Calculated properties

1. MoSeTe, sheet: LDA (remark: doubtful) ionization potential 5.79 eV
2. HfSeTe, sheet, +1.2% biaxial strain in its plane: HSE03 ionization potential 5.08 eV
3. Al5Ga3Te4Se4, two-dimensional structure, -1.6% equibiaxial in-plane strain: PBE (remark: doubtful) ionization potential 4.77 eV
4. lead telluride, two-dimensional structure: PBEsol ionization potential 4.97 eV
5. HgPSe2S, two-dimensional structure: PBE ionization potential 5.77 eV
6. BiSbS3, two-dimensional structure: PBE+D3(BJ) ionization potential 5.95 eV
7. BiGaS3, two-dimensional structure: PBE+D3(BJ) ionization potential 6.01 eV
8. As2Te3, sheet, -1.5% uniaxial strain along a shortest lattice vector: HSE06 ionization potential 4.90 eV
9. HfZrO3Te, two-dimensional structure, uniaxial strain ε_xx = -1%, x ∥ shortest lattice vector: PBEsol (remark: doubtful) ionization potential 5.18 eV
10. Mo2S3Se, two-dimensional structure: HSE06@PBE ionization potential 5.88 eV
11. cadmium chloride, two-dimensional structure, +1.6% equibiaxial in-plane strain: PBEsol ionization potential 7.98 eV
12. PtSSe, two-dimensional structure, +2% equibiaxial in-plane strain: PBEsol ionization potential 5.79 eV
13. boron nitride, two-dimensional structure: PBE+D4 ionization potential 5.92 eV
14. Zr2As2ClBr, two-dimensional structure: HSE06@PBE (remark: doubtful) ionization potential 5.32 eV
15. Bi2GaSbTe6, two-dimensional structure: r2SCAN (remark: doubtful) ionization potential 5.29 eV
16. MoSTe, two-dimensional structure, +1% equibiaxial in-plane strain: r2SCAN (remark: doubtful) ionization potential 4.49 eV
17. ScFeCl6, sheet: rSCAN ionization potential 8.00 eV
18. bismuth selenide, two-dimensional structure: HSE06@PBE ionization potential 6.33 eV
19. ZrSSe, two-dimensional structure: PBE (remark: doubtful) ionization potential 5.83 eV
20. AuCuO4Br2, two-dimensional structure: LDA+U ionization potential 6.88 eV
21. GST124, two-dimensional structure: rSCAN (remark: doubtful) ionization potential 4.73 eV
22. bismuth sulfide, two-dimensional structure, +3.6% equibiaxial in-plane strain: HSE06@PBE ionization potential 6.90 eV
23. PbSe, sheet, -2% biaxial strain in its plane: LAK ionization potential 4.21 eV
24. CdZnCl4, sheet: PBEsol ionization potential 7.88 eV